Computed values

Formula, Space group, Theory, Remark, Result
monoclinic BaSrCaTeO₆, Cm, HSE06 hybrid DFT, doubtful, hole effective mass (harmonic mean over directions) 2.469 m_e
tetragonal BaYSe₂F, P4/mmm, r2SCAN+D3(BJ), -, hole effective mass (harmonic mean over directions) 0.467 m_e
tetragonal ordered CsBa₀.₅Sr₀.₅Cl₃, P4/m, PBEsol+D3, doubtful, hole effective mass (harmonic mean over directions) 1.614 m_e
trigonal KCu₃O₂, P3̄m1, r2SCAN meta-GGA, -, hole effective mass (harmonic mean over directions) 0.841 m_e
PtTeCl2, P-1, GAM, -, hole effective mass (harmonic mean over directions) 1.272 m_e
rhombohedral Ca₂OS, R3̄m, optB88-vdW, -, hole effective mass (harmonic mean over directions) 0.610 m_e; Hill shear modulus 51.17 GPa; Young's modulus (Voigt–Reuss–Hill average) 126.2 GPa; C11 139.7 GPa; C12 53.01 GPa
Rb2KTlI4, P2/m, HLE16, doubtful, hole effective mass (harmonic mean over directions) 2.808 m_e
tetragonal KHI₂, I4/mcm, r2SCAN+D3(BJ)-ATM, -, hole effective mass (harmonic mean over directions) 0.792 m_e
YSi2NbO8, I-4m2, DFT (PBEsol), -, hole effective mass (harmonic mean over directions) 2.408 m_e; Hill shear modulus 94.13 GPa; Young's modulus (Voigt–Reuss–Hill average) 245.2 GPa; C11 384.9 GPa; C12 59.35 GPa
trigonal Hf₂ZrS₄Se₂, P3m1, DFT-LDA, -, hole effective mass (harmonic mean over directions) 0.285 m_e
LaBr2Cl, Cmcm, DFT (PBEsol), -, "hole effective mass (harmonic mean over directions) 0.754 m_e; Hill shear modulus 8.21 GPa; Young's modulus (Voigt–Reuss–Hill average) 20.68 GPa; highest Γ-point phonon frequency of the simulation cell 223.1 cm^-1; νH 0.259; speed of sound (longitudinal, polycrystalline) 2.355 km/s"
rhombohedral Sc₂CdO₄, R3m, DFT (PBEsol), -, hole effective mass (harmonic mean over directions) 1.319 m_e; Hill shear modulus 34.28 GPa; Young's modulus (Voigt–Reuss–Hill average) 95.65 GPa; C11 219.4 GPa; C12 142.1 GPa
monoclinic ordered LaYTe₀.₅Se₁.₅At₂, Cm, r2SCAN+D3(BJ)-ATM, -, hole effective mass (harmonic mean over directions) 0.640 m_e
tetragonal ordered AlP₀.₂₅As₀.₇₅, P4̄m2, mTASK, -, hole effective mass (harmonic mean over directions) 0.333 m_e
Sc3BiSe4Cl4, Cm, r2SCAN+D3(BJ), -, hole effective mass (harmonic mean over directions) 2.186 m_e; highest Γ-point phonon frequency of the simulation cell 314.8 cm^-1; alloy formation enthalpy from the P63mc parent compounds BiSeCl and ScSeCl 0.697 meV atom⁻¹
cubic NaBaHgSb, F4̄3m, r2SCAN meta-GGA, -, hole effective mass (harmonic mean over directions) 0.979 m_e